Simulation summary

Mo2Si (I4/mcm), Nb substituting for Mo, 1 in 16 by DFT-PBEsol => density of electronic states g(E) within roughly 0.4 eV on either side of the Fermi level 0.736 states/eV per atom
MgZr5In6 (P-1), neutral In interstitial, 24-atom cell, from the pure elements by PET-OMAD-S (machine-learned potential) => energy of formation 2.12 eV
copper(I) tetracyanoborate (P-43m, cubic), Cr incorporated on the Cu sublattice, 1/4 substitution by PBEsol+DMFT => largest long-lived d-shell local moment in the paramagnetic state 4.538 μB, max. d-shell μ_inst 4.591 μB
Cs3 Ir1 O4 (I4/mmm, tetragonal) by DFT-HSE06 => calculated E_gap (HOMO-LUMO) 1.615 eV, maximum atom-resolved spin moment 0.807 μB